PBEsol run on double perovskite Sr₂CoTeO₆, manganese dopant on a cobalt site, 1 in 4 finished: ΔE_sub = -1.7 eV
r2SCAN-L run on Mg3Zr (P4/mmm), neutral Mg-on-Zr antisite, 32-atom cell finished: density of states N(E) averaged over approximately EF ± 0.4 eV = 0.614 states/eV per atom
PBEsol run on AgCuIn₂TeS₃ (Cm) finished: enthalpy of mixing ΔH_mix from the I4̄2m end members AgCuIn₂S₄ and AgCuIn₂Te₄ = 21.04 meV/atom
WC run on Ga₅AlN₄P₂ (R3), neutral native nitrogen interstitial, 24-atom cell finished: net μ_spin per cell = 1 μ_B, largest atomic spin magnetic moment = 0.487 μ_B